Q: What does r²SCAN with HSE06 band edges give for a Mg antisite on the W site in monoclinic WMgO4?
A: The (3-/4-) defect level above the top of the valence band is 3.68 eV and the (3-/4-) defect level below the bottom of the conduction band is 1.17 eV.

Q: What does HSE06 give for the In–vacancy complex (In_Sn–V_O) in alpha-SnO (P4/nmm, tetragonal)?
A: The (+/-) defect level above the top of the valence band is 0.53 eV and the (+/-) defect level below the bottom of the conduction band is 0.09 eV.

Task: estimate the HSE06 result for the Zn–vacancy complex (Zn_Ga–V_Ga) in CuAu-type GaInAs2 (alloy in an ordered configuration) (remark: Zn_Ga–v_Ga(-1) can rearrange into a lower defect; Zn_Ga–v_Ga(-2) is lower with its parts further apart; the host may rearrange around Zn_Ga–v_Ga(-2); Zn_Ga–v_Ga can rearrange into a lower defect).
Answer: (-/2-) defect level above the top of the valence band 0.12 eV and (-/2-) defect level below the bottom of the conduction band 0.51 eV

Task: estimate the r²SCAN with HSE06 band edges result for O vacancy in BaSiO3 (P212121) (site 4a at 0.24 0.08 0.9) (remark: further charges may be stable).
Answer: zero-phonon transition energy for electron capture by the q = +1 defect 3.23 eV, E_rel (e⁻ capture at q = +1) 1.52 eV, average phonon energy for electron capture in charge state +1 67 meV, lower bound on the electron–phonon coupling strength (Huang–Rhys S) for electron capture at defect charge +1 22.5, configuration-coordinate crossing-point barrier for electron capture by the +1 charge state 0.48 eV and emission peak energy for radiative electron capture in charge state +1 1.71 eV

Task: estimate the r²SCAN with HSE06 band edges result for Aurivillius-phase Nb2Bi2SrO9 (Cmc2_1, orthorhombic).
Answer: p-type Fermi-level pinning energy relative to the valence band maximum 1.75 eV and n-type doping limit below the CBM 0.49 eV

Task: estimate the r2SCAN result for the (010) face of orthorhombic GaZr3N (Cmcm, orthorhombic) (terminated by a half layer of Ga, with 2 Zr beneath).
Answer: work function Φ 4.32 eV

Q: What does r²SCAN+rVV10 with HSE06 band edges give for a P atom occupying a S lattice site in rhombohedral HfS2 (R-3m, rhombohedral)?
A: The number of unpaired electrons in the +3 charge state is 0.00, the number of unpaired electrons in the +1 charge state is 0.00, the number of unpaired electrons in the 0 charge state is 1 and the number of unpaired electrons in the -1 charge state is 0.00.

Task: estimate the r2SCAN result for dilute-limit Co incorporation in trigonal Fe2Si (P-3m1, trigonal) (remark: it replaces Fe).
Answer: enthalpy of solution at saturation 0.10 eV, relaxation volume ΔV_rel 0.4 Å³ per solute atom and impurity magnetic moment 0.9 μB

Q: What does r²SCAN+U give for the (110) face of orthorhombic Ce2NCl3 (Ibam, orthorhombic) (terminated by a half layer of Cl, with Cl beneath, from the bulk band edges)?
A: The electron affinity (EA) is 2.82 eV.

Q: What does r²SCAN+rVV10 give for a neutral Nb vacancy in NaNbCl6 (P21/c) (Nb-rich)?
A: The E_form is 10.20 eV.

Q: What does r2SCAN give for the (100) face of double perovskite MgBa2TeO6 (terminated by a half layer of Ba, with O beneath)?
A: The shift of the outer Ba atoms toward the vacuum, relative to the slab midplane is -0.19 Å.

Task: estimate the r²SCAN+rVV10 with HSE06 band edges result for As on Se's site in Ag3AsSe4 (Pmn21) (site 2a at 0 0.81 0.05, in the growth that favours it most) (remark: further charges may be stable).
Answer: defect formation energy ΔH_D,q (q = 0, E_F = E_V) 1.36 eV and defect formation energy ΔH_D,q (q = -1, E_F = E_V) 1.73 eV